r2SCAN+rVV10 gives BiInWSe₅ (space group P3̄, trigonal) a volume per atom of 25 A^3/atom.